Calculated properties

We ran r²SCAN on hexagonal Mn3Ga and found that its largest atomic magnetic moment is 3.76 μB, its saturation magnetisation μ_0M_s is 0.77 T, its abs(P(E_F)) is 5 % and its lowest energy among non-FM spin configurations, referenced to FM is -94 meV per magnetic atom. As measured, it has an ordered moment of 2.4 μB (D0_19, for Mn). As measured, Mn3Ga (D0_19, P63/mmc) has a saturation magnetisation of 0.0591 T (300 K, sputtered film on Ru (0001)). When BaTi5GaN2 [P4/mmm] is calculated with r²SCAN (remark: the magnetic order is undecided), the largest atomic magnetic moment is 0.37 μB, the saturation magnetisation μ_0M_s is 0.14 T, the abs(P(E_F)) is 12 % and the lowest energy among non-FM spin configurations, referenced to FM is 5 meV per magnetic atom.